Simulation summary

formula; system; theory; remark; vertical level above valence band of monoclinic HfO2 (charge +2 to +1) [eV]; relaxation energy after the vertical transition (charge +2 to +1) [eV]; vertical level above valence band of monoclinic HfO2 (charge +1 to +2) [eV]; relaxation energy after the vertical transition (charge +1 to +2) [eV]; mass-weighted displacement ΔQ between the charge states (+2/+1) [amu^½ Å]
vacant O site near the interface of (001)-oriented monoclinic HfO2 on amorphous SiO2; site bonded to 3 Hf atoms, 5.9 Å on the monoclinic HfO2 side of interface 1; hybrid DFT (HSE06); "one site in one model; this method missed its lab check"; 4.79; 1.22; 2.28; 1.29; 3.9